Calculated properties

r2SCAN+rVV10 run on bare W(110) surface, reaction Hf(NMe2)4 → Hf(NMe2)3* + NMe2* (Hf(NMe2)4 = tetrakis(dimethylamido)hafnium) at a full inhibitor layer of trimethoxy(phenyl)silane (bound by SiPh(OMe)3 → SiC9H13O3* + ½ H2; 1.3 per nm²), 1.48 nm² cell finished: TS bond length of the reacting Hf–N pair = 3.18 Å, TS bond length of the reacting Hf–W pair = 3.92 Å, TS bond length of the reacting N–W pair = 2.15 Å
r2SCAN+rVV10 run on bare Cu(111) surface, reaction Hf(NMe2)4 → Hf(NMe2)3* + NMe2* (Hf(NMe2)4 = tetrakis(dimethylamido)hafnium) at a full inhibitor layer of thiophene (bound by thiophene → C4H3S* + ½ H2; 4.7 per nm²), less one molecule per cell,, 1.48 nm² cell (remark: a surface atom is drawn up, over an unknown barrier; an unconfirmed saddle; the inhibitors move aside, over an unknown barrier) finished: TS bond length of the reacting Hf–N pair = 3.12 Å, TS bond length of the reacting Hf–Cu pair = 2.79 Å, TS bond length of the reacting N–Cu pair = 1.95 Å
r2SCAN+rVV10 run on amorphous Si₃N₄ film surface with NH₂ and NH site densities of 4.3 and 4.3 nm⁻², respectively, reaction N-H* + HfCl4 → N-HfCl3* + HCl at a full inhibitor layer of acetylacetone (enol) (bound by Hacac + NH2* → C5H7O2* + NH3; 3.4 per nm²), 1.16 nm² cell (remark: an unconfirmed saddle; one patch of a glass that a learned potential made; the slab has a lower form) finished: TS bond length of the reacting Hf–N pair = 2.12 Å, shorter reacting N-H distance at the transition state = 2.36 Å, longer of the two reacting N-H distances at the TS = 5.83 Å, TS bond length of the reacting Hf–Cl pair = 3.97 Å, TS bond length of the reacting H–Cl pair = 1.30 Å
r2SCAN+rVV10 run on bare Ru(0001) surface, reaction Hf(NMe2)4 → Hf(NMe2)3* + NMe2* (Hf(NMe2)4 = tetrakis(dimethylamido)hafnium) at a full inhibitor layer of benzotriazole (bound by benzotriazole → C6H5N3*; 1.9 per nm²), 1.57 nm² cell (remark: an unconfirmed saddle) finished: TS bond length of the reacting Hf–N pair = 3.09 Å, TS bond length of the reacting Hf–Ru pair = 3.36 Å, TS bond length of the reacting N–Ru pair = 2.09 Å